{"formula": "Fe8CoZn3O16", "sg": "P-4m2", "xc": "r2SCAN+U", "density [g/cm³]": 5.27, "energy above competing phases [meV/atom]": 3}
{"formula": "Mo7Ca8Sr8Ba8SeO48", "sg": "F-43m", "xc": "r2SCAN", "density [g/cm³]": 5.29, "energy above competing phases [meV/atom]": 35, "cohesive energy [eV/atom]": 5.65}
{"formula": "monoclinic Fe2S3O12", "xc": "r2SCAN+U", "density [g/cm³]": 3.18, "energy above competing phases [meV/atom]": -155, "lab value": "Fe2S3O12 (orthorhombic): density = 3.097 g/cm³ (291 K)"}
{"formula": "NbScSb", "sg": "I4/mmm", "xc": "r2SCAN+rVV10", "density [g/cm³]": 6.84, "energy above competing phases [meV/atom]": 24, "cohesive energy [eV/atom]": 5.32, "states at Fermi level [per eV per atom]": 0.58}
{"formula": "Hg27S26Br", "sg": "F-43m", "xc": "HSE06", "density [g/cm³]": 7.38, "energy above competing phases [meV/atom]": 8}
{"formula": "AuPt7", "sg": "Fm-3m", "xc": "r2SCAN", "density [g/cm³]": 20.89, "energy above competing phases [meV/atom]": 32, "cohesive energy [eV/atom]": 5.37, "states at Fermi level [per eV per atom]": 1.45}
{"formula": "Al2Ca5Si2N8", "sg": "Pbcn", "xc": "r2SCAN", "density [g/cm³]": 3.21, "energy above competing phases [meV/atom]": -12, "cohesive energy [eV/atom]": 5.26}
{"formula": "GaAuO2", "sg": "P63/mmc", "xc": "r2SCAN", "density [g/cm³]": 10.31, "energy above competing phases [meV/atom]": 3, "cohesive energy [eV/atom]": 4.32}
{"formula": "ThNI", "sg": "P4/nmm", "xc": "r2SCAN+D4", "density [g/cm³]": 7.80, "energy above competing phases [meV/atom]": -369}
{"formula": "Rh2FeSr4O9", "sg": "P321", "xc": "r2SCAN", "density [g/cm³]": 5.86, "energy above competing phases [meV/atom]": -9, "cohesive energy [eV/atom]": 5.22}
{"formula": "CuGd2KSe4", "sg": "Cmcm", "xc": "r2SCAN+rVV10", "density [g/cm³]": 5.92, "energy above competing phases [meV/atom]": -18, "cohesive energy [eV/atom]": 4.79}
{"formula": "Sc5GeTe4", "sg": "I4/m", "xc": "PBEsol", "density [g/cm³]": 5.67, "energy above competing phases [meV/atom]": 22, "states at Fermi level [per eV per atom]": 0.61}